When HfN [P6$_3$/mmc] is calculated with r2SCAN meta-GGA, the density ρ is 13.89 g/cc, the unit-cell edge length a is 3.133 Å and the mean distance d$_{avg}$ of the 6 nearest atoms from the Hf site is 2.259 Å. In the lab, HfN (cubic, Fm-3m) shows a density of 13.84 g/cm³ (theoretical).

When Y2S3 [C2/m] is calculated with HSE06 hybrid DFT, the density ρ is 3.518 g/cc, the average nearest-neighbour interatomic distance is 2.708 Å, the unit-cell edge length a is 6.855 Å, the unit cell dimension b is 11.84 Å, the cell parameter along the c axis is 6.759 Å and the β (conventional cell) is 109.5 degrees. Experimentally, Y2S3 (monoclinic, P21/m) has a density of 3.87 g/cm³ (theoretical density).

When YTiRh2 [P4/mmm] is calculated with r2SCAN meta-GGA, the density ρ is 8.248 g/cc, the average nearest-neighbour interatomic distance is 2.746 Å, the unit-cell edge length a is 3.135 Å, the cell parameter along the c axis is 7.017 Å and the mean distance d$_{avg}$ of the 13 nearest atoms from the Rh site is 2.935 Å.

We ran r2SCAN meta-GGA on ordered CuGe$_{0.5}$Si$_{0.5}$As$_2$ [I-42m] and found that its density ρ is 5.313 g/cc, its average nearest-neighbour interatomic distance is 2.372 Å, its unit-cell edge length a is 5.281 Å, its cell parameter along the c axis is 11.82 Å and its mean distance d$_{avg}$ of the 4 nearest atoms from the Cu site is 2.363 Å.

We ran r2SCAN meta-GGA on LiYSe$_2$ [I4$_1$/amd] and found that its density ρ is 4.528 g/cc, its average nearest-neighbour interatomic distance is 2.836 Å, its unit-cell edge length a is 5.671 Å, its cell parameter along the c axis is 11.57 Å and its mean distance d$_{avg}$ of the 6 nearest atoms from the Se site is 2.855 Å.

When RhNiCuAl$_3$ [Amm2] is calculated with r2SCAN meta-GGA, the density ρ is 6.491 g/cc, the average nearest-neighbour interatomic distance is 2.450 Å, the unit-cell edge length a is 3.978 Å, the unit cell dimension b is 4.018 Å, the cell parameter along the c axis is 9.801 Å and the mean distance d$_{avg}$ of the 13 nearest atoms from the Rh site is 2.683 Å.

We ran r2SCAN meta-GGA on Ta$_{10}$VCr [C2/m] and found that its density ρ is 15.42 g/cc, its average nearest-neighbour interatomic distance is 2.749 Å, its unit-cell edge length a is 9.241 Å, its unit cell dimension b is 6.507 Å, its cell parameter along the c axis is 7.225 Å and its β (conventional cell) is 108.6 degrees.

We ran r2SCAN meta-GGA on LuSi$_2$TaO$_8$ [I-4m2] and found that its density ρ is 6.919 g/cc, its average nearest-neighbour interatomic distance is 1.709 Å, its unit-cell edge length a is 6.614 Å, its cell parameter along the c axis is 5.925 Å and its mean distance d$_{avg}$ of the 8 nearest atoms from the Lu site is 2.255 Å.

We ran r2SCAN meta-GGA on ordered SrSn$_2$Sb$_{0.5}$As$_{1.5}$ [Cm] and found that its density ρ is 5.662 g/cc, its average nearest-neighbour interatomic distance is 2.886 Å, its unit-cell edge length a is 18.35 Å, its unit cell dimension b is 4.311 Å, its cell parameter along the c axis is 7.461 Å and its β (conventional cell) is 97.88 degrees.

We ran r2SCAN meta-GGA on Cu$_2$ZnPbS$_4$ [I-4] and found that its density ρ is 5.309 g/cc, its average nearest-neighbour interatomic distance is 2.335 Å, its unit-cell edge length a is 5.488 Å, its cell parameter along the c axis is 10.97 Å and its mean distance d$_{avg}$ of the 4 nearest atoms from the Pb site is 2.591 Å.

When CeCoSiGe$_2$ [I4mm] is calculated with r2SCAN meta-GGA, the density ρ is 7.202 g/cc, the average nearest-neighbour interatomic distance is 2.421 Å, the mean nearest-neighbour distance of Ge is 2.328 Å and the mean nearest-neighbour distance of Si is 2.191 Å.

When ordered HgSi$_{0.5}$Ge$_{0.5}$P$_2$ [I-4] is calculated with r2SCAN meta-GGA, the density ρ is 5.969 g/cc, the average nearest-neighbour interatomic distance is 2.343 Å, the unit-cell edge length a is 5.692 Å, the cell parameter along the c axis is 10.75 Å and the mean distance d$_{avg}$ of the 4 nearest atoms from the Si site is 2.260 Å.

When ZnPb$_3$S$_3$Se [R3m] is calculated with HSE06 hybrid DFT, the density ρ is 7.320 g/cc, the average nearest-neighbour interatomic distance is 2.852 Å, the unit-cell edge length a is 4.085 Å, the cell parameter along the c axis is 40.60 Å and the mean distance d$_{avg}$ of the 6 nearest atoms from the Zn site is 2.689 Å.

When MgLa$_2$ZrO$_6$ [R3] is calculated with DFT (PBEsol), the density ρ is 6.211 g/cc, the average nearest-neighbour interatomic distance is 2.124 Å, the unit-cell edge length a is 5.723 Å, the cell parameter along the c axis is 13.84 Å and the mean distance d$_{avg}$ of the 6 nearest atoms from the Mg site is 2.084 Å.

We ran r2SCAN meta-GGA on CsZn4P2As [P4/mmm] and found that its density ρ is 4.989 g/cc, its average nearest-neighbour interatomic distance is 2.598 Å, its unit-cell edge length a is 4.096 Å, its cell parameter along the c axis is 10.54 Å and its mean distance d$_{avg}$ of the 4 nearest atoms from the Zn site is 2.518 Å.

We ran r2SCAN meta-GGA on InGaBAlP$_4$ [Pm] and found that its density ρ is 3.725 g/cc, its average nearest-neighbour interatomic distance is 2.205 Å, its unit-cell edge length a is 6.561 Å, its unit cell dimension b is 3.766 Å, its cell parameter along the c axis is 6.650 Å and its β (conventional cell) is 110.0 degrees.

When SrCa$_2$Au$_3$ [P4/mmm] is calculated with r2SCAN meta-GGA, the density ρ is 8.503 g/cc, the average nearest-neighbour interatomic distance is 3.139 Å, the unit-cell edge length a is 3.672 Å, the cell parameter along the c axis is 10.98 Å and the mean radius of the first coordination shell around the gold site is 3.355 Å.

When CaTiCu2 [P4/mmm] is calculated with r2SCAN meta-GGA, the density ρ is 5.074 g/cc, the average nearest-neighbour interatomic distance is 2.735 Å, the unit-cell edge length a is 3.215 Å, the cell parameter along the c axis is 6.808 Å and the mean distance d$_{avg}$ of the 5 nearest atoms from the Cu site is 2.620 Å.

We ran r2SCAN meta-GGA on InGaCdO$_4$ [Imma] and found that its density ρ is 6.795 g/cc, its average nearest-neighbour interatomic distance is 2.055 Å, its unit-cell edge length a is 6.165 Å, its unit cell dimension b is 6.413 Å, its cell parameter along the c axis is 8.925 Å and its mean distance d$_{avg}$ of the 4 nearest atoms from the Cd site is 2.178 Å.

When BSiGeP [Cc] is calculated with HSE06 hybrid DFT, the density ρ is 3.718 g/cc, the average nearest-neighbour interatomic distance is 2.100 Å, the unit-cell edge length a is 7.132 Å, the unit cell dimension b is 7.131 Å, the cell parameter along the c axis is 6.139 Å and the β (conventional cell) is 125.4 degrees.

When rhombohedral NiF3 [R-3c] is calculated with r2SCAN meta-GGA, the density ρ is 4.510 g/cc, the average nearest-neighbour interatomic distance is 1.858 Å, the unit-cell edge length a is 4.787 Å, the cell parameter along the c axis is 12.88 Å and the mean distance d$_{avg}$ of the 6 nearest atoms from the Ni site is 1.858 Å.

When Ti$_3$Os [Immm] is calculated with r2SCAN meta-GGA, the density ρ is 8.793 g/cc, the average nearest-neighbour interatomic distance is 2.629 Å, the unit-cell edge length a is 3.110 Å, the unit cell dimension b is 4.469 Å, the cell parameter along the c axis is 9.073 Å and the mean distance d$_{avg}$ of the 8 nearest atoms from the Os site is 2.660 Å.

We ran r²SCAN+D3(BJ) on ZrS$_2$ [P6$_3$mc] and found that its density ρ is 3.743 g/cc, its average nearest-neighbour interatomic distance is 2.563 Å, its unit-cell edge length a is 3.673 Å, its cell parameter along the c axis is 11.80 Å and its average distance from Zr to its 6 nearest neighbors is 2.563 Å. As measured, ZrS2 (P-3m1) has a density of 3.82 g/cm³ (pycnometry).

We ran r2SCAN meta-GGA on LaYSc$_2$Au$_4$Si$_4$ [C2/m] and found that its density ρ is 8.415 g/cc, its average nearest-neighbour interatomic distance is 2.650 Å, its unit-cell edge length a is 16.98 Å, its unit cell dimension b is 4.261 Å, its cell parameter along the c axis is 7.364 Å and its β (conventional cell) is 115.6 degrees.

When Sn$_2$Pb$_3$Si$_3$ [Cmm2] is calculated with DFT (PBEsol), the density ρ is 6.403 g/cc, the average nearest-neighbour interatomic distance is 2.582 Å, the unit-cell edge length a is 8.709 Å, the unit cell dimension b is 8.842 Å, the cell parameter along the c axis is 6.354 Å and the mean distance d$_{avg}$ of the 4 nearest atoms from the Pb site is 2.818 Å.

We ran r2SCAN meta-GGA on TiNbPtAl$_5$ [Pmm2] and found that its density ρ is 6.255 g/cc, its average nearest-neighbour interatomic distance is 2.700 Å, its unit-cell edge length a is 3.779 Å, its unit cell dimension b is 3.847 Å, its cell parameter along the c axis is 8.597 Å and its mean distance d$_{avg}$ of the 12 nearest atoms from the Nb site is 2.836 Å.

We ran r2SCAN meta-GGA on Ti$_3$W$_3$Au$_2$ [R32] and found that its density ρ is 14.01 g/cc, its average nearest-neighbour interatomic distance is 2.588 Å, its unit-cell edge length a is 7.098 Å, its cell parameter along the c axis is 8.876 Å and its mean distance d$_{avg}$ of the 14 nearest atoms from the W site is 2.936 Å.

When GeS$_2$ [I4/mcm] is calculated with r2SCAN meta-GGA, the density ρ is 3.904 g/cc, the average nearest-neighbour interatomic distance is 2.334 Å, the unit-cell edge length a is 5.837 Å, the cell parameter along the c axis is 6.829 Å and the mean distance d$_{avg}$ of the 8 nearest atoms from the Ge site is 2.870 Å. Measurements on GeS2 (orthorhombic, Fdd2) find a density of 3.01 g/cm³.

We ran rVV10 on Zr$_2$SnSe$_3$Te$_3$ [P3m1] and found that its density ρ is 5.744 g/cc, its average nearest-neighbour interatomic distance is 2.842 Å, its unit-cell edge length a is 3.956 Å, its cell parameter along the c axis is 19.65 Å and its mean distance d$_{avg}$ of the 6 nearest atoms from the Sn site is 2.968 Å.

We ran r2SCAN meta-GGA on GeSi$_5$C$_6$ [Pmm2] and found that its density ρ is 3.728 g/cc, its average nearest-neighbour interatomic distance is 1.890 Å, its unit-cell edge length a is 3.105 Å, its unit cell dimension b is 9.318 Å, its cell parameter along the c axis is 4.390 Å and its mean distance d$_{avg}$ of the 4 nearest atoms from the Ge site is 1.961 Å.

When TaHf$_4$VC$_3$ [P3m1] is calculated with DFT (PBEsol), the density ρ is 12.40 g/cc, the average nearest-neighbour interatomic distance is 2.195 Å, the unit-cell edge length a is 3.156 Å, the cell parameter along the c axis is 15.23 Å and the mean distance d$_{avg}$ of the 3 nearest atoms from the Hf site is 2.251 Å.

We ran r2SCAN meta-GGA on Si$_5$C [I-4m2] and found that its density ρ is 2.559 g/cc, its average nearest-neighbour interatomic distance is 2.168 Å, its unit-cell edge length a is 3.581 Å, its cell parameter along the c axis is 15.43 Å and its mean distance d$_{avg}$ of the 4 nearest atoms from the Si site is 2.243 Å.